First-principles data

Compound  Symmetry  Functional  Result
orthorhombic SmIrIn₂  Cmcm, No. 63  r²SCAN  Sm 5d orbital occupancy per atom 2.1; centroid of the occupied Sm 5d PDOS (E_F = 0) -2.62 eV; Ir 5d orbital occupancy per atom 8.1; centroid of the occupied Ir 5d PDOS (E_F = 0) -2.42 eV; In 5s orbital occupancy per atom 1.1; centroid of the occupied In 5s PDOS (E_F = 0) -6.14 eV
Zr3CrMn8  P1  r²SCAN  Zr 4d orbital occupancy per atom 3.3; centroid of the occupied Zr 4d PDOS (E_F = 0) -1.83 eV; Cr 3d orbital occupancy per atom 4.9; centroid of the occupied Cr 3d PDOS (E_F = 0) -1.87 eV; Mn 3d orbital occupancy per atom 5.6; centroid of the occupied Mn 3d PDOS (E_F = 0) -2.90 eV
tetragonal Ca₂AgGa₆Sn  P4̄m2, No. 115  r²SCAN  Sn 5s orbital occupancy per atom 1.3; centroid of the occupied Sn 5s PDOS (E_F = 0) -8.22 eV; Sn 5p orbital occupancy per atom 2.8; centroid of the occupied Sn 5p PDOS (E_F = 0) -3.92 eV
rhombohedral LaHf₂Ni₉  R3̄m, No. 166  r²SCAN  Ni 3d orbital occupancy per atom 8.8; centroid of the occupied Ni 3d PDOS (E_F = 0) -1.98 eV
monoclinic Ba₂Pt₂In  C2/c, No. 15  r²SCAN  In 5p orbital occupancy per atom 2.5; centroid of the occupied In 5p PDOS (E_F = 0) -2.27 eV
rhombohedral Rh₄CuGe₂  R3̄m, No. 166  r²SCAN  Rh 4d orbital occupancy per atom 8.4; centroid of the occupied Rh 4d PDOS (E_F = 0) -2.48 eV; Cu 3d orbital occupancy per atom 9.7; centroid of the occupied Cu 3d PDOS (E_F = 0) -2.75 eV; Ge 4s orbital occupancy per atom 1.4; centroid of the occupied Ge 4s PDOS (E_F = 0) -9.58 eV
cubic VRhGa₂  Fm3̄m, No. 225  r²SCAN  V 3d orbital occupancy per atom 4.0; centroid of the occupied V 3d PDOS (E_F = 0) -1.46 eV; Rh 4d orbital occupancy per atom 8.4; centroid of the occupied Rh 4d PDOS (E_F = 0) -2.77 eV; Ga 4s orbital occupancy per atom 1.1; centroid of the occupied Ga 4s PDOS (E_F = 0) -7.39 eV
triclinic Ba₂EuBiO₆  P1̄, No. 2  r²SCAN  Bi 6s orbital occupancy per atom 1.0; occupied Bi 6s band centre relative to the VBM -8.74 eV; Bi 6p orbital occupancy per atom 1.1; occupied Bi 6p band centre relative to the VBM -4.14 eV; O 2p orbital occupancy per atom 5.1; occupied O 2p band centre relative to the VBM -2.03 eV
hexagonal MgPdAg  P6₃/mmc, No. 194  r²SCAN  Pd 4d orbital occupancy per atom 9.7; centroid of the occupied Pd 4d PDOS (E_F = 0) -2.86 eV; Ag 4d orbital occupancy per atom 9.9; centroid of the occupied Ag 4d PDOS (E_F = 0) -5.01 eV
β-BiNbO₄  -  r²SCAN  O 2p orbital occupancy per atom 4.9; occupied O 2p band centre relative to the VBM -2.67 eV
tetragonal EuRuOsP₂  I4̄m2, No. 119  r²SCAN  Eu 5d orbital occupancy per atom 1.7; Eu 4f orbital occupancy per atom 6.8; centroid of the occupied Eu 4f PDOS (E_F = 0) -0.46 eV; Ru 4d orbital occupancy per atom 7.4; centroid of the occupied Ru 4d PDOS (E_F = 0) -3.09 eV; Os 5d orbital occupancy per atom 7.1
hexagonal Mg₃Al₄Ge₂  P6̄2m, No. 189  r²SCAN  Al 3p orbital occupancy per atom 2.4; centroid of the occupied Al 3p PDOS (E_F = 0) -4.22 eV; Ge 4s orbital occupancy per atom 1.5; centroid of the occupied Ge 4s PDOS (E_F = 0) -8.94 eV; Ge 4p orbital occupancy per atom 3.6; centroid of the occupied Ge 4p PDOS (E_F = 0) -3.37 eV
monoclinic La₁₂Co₅Ga  C2/m, No. 12  r²SCAN  Ga 4s orbital occupancy per atom 1.3; centroid of the occupied Ga 4s PDOS (E_F = 0) -5.82 eV; Ga 4p orbital occupancy per atom 2.2; centroid of the occupied Ga 4p PDOS (E_F = 0) -1.20 eV
rhombohedral K₅ClF₄  R3̄m, No. 166  r²SCAN  K 3p orbital occupancy per atom 6.0; occupied K 3p band centre relative to the VBM -11.35 eV; Cl 3p orbital occupancy per atom 5.8; occupied Cl 3p band centre relative to the VBM -0.74 eV; F 2p orbital occupancy per atom 5.8; occupied F 2p band centre relative to the VBM -1.87 eV
SC16 CuCl  -  r²SCAN  Cu 3d orbital occupancy per atom 9.8; occupied Cu 3d band centre relative to the VBM -1.24 eV; Cl 3p orbital occupancy per atom 5.6; occupied Cl 3p band centre relative to the VBM -5.08 eV
W2TeSe3  Pm  r2SCAN+rVV10  W 5d orbital occupancy per atom 5.0; centroid of the occupied W 5d PDOS (E_F = 0) -3.16 eV; Te 5s orbital occupancy per atom 1.8; centroid of the occupied Te 5s PDOS (E_F = 0) -11.50 eV; Te 5p orbital occupancy per atom 4.1; centroid of the occupied Te 5p PDOS (E_F = 0) -3.17 eV
rhombohedral NaLi₃(NO₃)₄  R32, No. 155  r²SCAN  N 2p orbital occupancy per atom 1.8; occupied N 2p band centre relative to the VBM -7.89 eV; O 2p orbital occupancy per atom 4.5; occupied O 2p band centre relative to the VBM -3.25 eV
hexagonal V₆Ga₂P  P6̄2m, No. 189  r²SCAN  V 3d orbital occupancy per atom 4.0; centroid of the occupied V 3d PDOS (E_F = 0) -1.72 eV; Ga 4s orbital occupancy per atom 1.2; centroid of the occupied Ga 4s PDOS (E_F = 0) -7.04 eV; Ga 4p orbital occupancy per atom 2.6; centroid of the occupied Ga 4p PDOS (E_F = 0) -2.81 eV
orthorhombic LiSiB₆  Cmce, No. 64  r²SCAN  Si 3p orbital occupancy per atom 2.6; occupied Si 3p band centre relative to the VBM -2.75 eV; B 2p orbital occupancy per atom 2.5; occupied B 2p band centre relative to the VBM -4.83 eV
monoclinic Tl₃Pb₂CeTe₆  C2/m, No. 12  r2SCAN+rVV10  Ce 5d orbital occupancy per atom 2.2; Ce 4f orbital occupancy per atom 1.0; centroid of the occupied Ce 4f PDOS (E_F = 0) -0.61 eV; Te 5s orbital occupancy per atom 1.7; centroid of the occupied Te 5s PDOS (E_F = 0) -10.40 eV; Te 5p orbital occupancy per atom 4.3
monoclinic GaPaI₆  C2/m, No. 12  r2SCAN+rVV10  I 5p orbital occupancy per atom 5.1; occupied I 5p band centre relative to the VBM -2.05 eV
monoclinic La₂Mg₃Pt₂Al  Cm, No. 8  r²SCAN  Al 3p orbital occupancy per atom 2.5; centroid of the occupied Al 3p PDOS (E_F = 0) -2.53 eV
CsAgPb2Cl6  P1  r2SCAN+rVV10  Cs 5p orbital occupancy per atom 6.0; occupied Cs 5p band centre relative to the VBM -7.24 eV; Ag 4d orbital occupancy per atom 9.9; occupied Ag 4d band centre relative to the VBM -1.65 eV; Pb 6s orbital occupancy per atom 2.0; occupied Pb 6s band centre relative to the VBM -6.43 eV
orthorhombic BaAu₂Si₂  Fddd, No. 70  r²SCAN  Ba 5p orbital occupancy per atom 6.0; centroid of the occupied Ba 5p PDOS (E_F = 0) -13.76 eV; Au 5d orbital occupancy per atom 9.6; centroid of the occupied Au 5d PDOS (E_F = 0) -5.31 eV; Si 3p orbital occupancy per atom 3.2; centroid of the occupied Si 3p PDOS (E_F = 0) -3.54 eV